{"formula": "ZnAl2Te2Se2", "sg": "C2", "case": "at 600 K", "xc": "r2SCAN+rVV10", "cubic forces at classical thermal displacements percent of harmonic": 26, "four phonon percent of heat carrying phonons scattering": 15, "tunnelling percent of conductivity": 3}
{"formula": "intermetallic Co2Al9", "sg": "P21/c, no. 14", "case": "600 K", "xc": "r2SCAN", "cubic forces at classical thermal displacements percent of harmonic": 22, "four phonon percent of heat carrying phonons scattering": 9, "tunnelling percent of conductivity": 25}
{"formula": "Nb3B4", "sg": "Immm", "case": "at 600 K", "xc": "r2SCAN", "cubic forces at classical thermal displacements percent of harmonic": 16, "four phonon percent of heat carrying phonons scattering": 6, "tunnelling percent of conductivity": 1}
{"formula": "Cu4ZnFeGe2S8", "sg": "Amm2", "case": "at 300 K", "xc": "r2SCAN", "cubic forces at classical thermal displacements percent of harmonic": 21, "four phonon percent of heat carrying phonons scattering": 14, "tunnelling percent of conductivity": 2}
{"formula": "Cr2MoSiO6", "sg": "P1, no. 1", "case": "600 K", "xc": "r2SCAN+U", "cubic forces at classical thermal displacements percent of harmonic": 19, "four phonon percent of heat carrying phonons scattering": 5, "tunnelling percent of conductivity": 11}
{"formula": "BaY2Te4 (barium yttrium telluride)", "sg": "Pnma, no. 62", "case": "300 K", "xc": "r2SCAN+rVV10", "cubic forces at classical thermal displacements percent of harmonic": 20, "four phonon percent of heat carrying phonons scattering": 8, "tunnelling percent of conductivity": 10}
{"formula": "BaTm2NiO5 (barium thulium nickel oxide)", "sg": "Immm, no. 71", "case": "300 K", "xc": "r2SCAN+U", "cubic forces at classical thermal displacements percent of harmonic": 14, "four phonon percent of heat carrying phonons scattering": 10, "tunnelling percent of conductivity": 13}
{"formula": "full-Heusler Ru2CrGe", "case": "300 K", "xc": "r2SCAN", "cubic forces at classical thermal displacements percent of harmonic": 11, "four phonon percent of heat carrying phonons scattering": 9, "tunnelling percent of conductivity": 1}
{"formula": "Nd2O2Se", "sg": "P-3m1", "case": "at 600 K", "xc": "r2SCAN", "cubic forces at classical thermal displacements percent of harmonic": 21, "four phonon percent of heat carrying phonons scattering": 10, "tunnelling percent of conductivity": 3}
{"formula": "Cd2GeSiP4", "sg": "I-4", "case": "at 300 K", "xc": "r2SCAN", "cubic forces at classical thermal displacements percent of harmonic": 17, "four phonon percent of heat carrying phonons scattering": 11, "tunnelling percent of conductivity": 0.00}
{"formula": "Na2GeO3", "sg": "Cmc21", "case": "at 300 K", "xc": "r2SCAN", "cubic forces at classical thermal displacements percent of harmonic": 18, "four phonon percent of heat carrying phonons scattering": 10, "tunnelling percent of conductivity": 8}
{"formula": "groatite (NaCaMn2(HPO4)2(PO4))", "case": "600 K", "xc": "r2SCAN+U", "cubic forces at classical thermal displacements percent of harmonic": 20, "four phonon percent of heat carrying phonons scattering": 24, "tunnelling percent of conductivity": 52}